First-principles data

V<sub>4</sub>SnC<sub>2</sub>Se (space group #187), (11-20) face, 6.2 Å thick layer by rev-vdW-DF2 => workfunction 4.4 eV
Ti-Ni-Zn compound Ti<sub>2</sub>NiZn<sub>5</sub> (space group #139), (100) face, 9.6 Å thick layer by r2SCAN meta-GGA (remark: doubtful) => workfunction 4.1 eV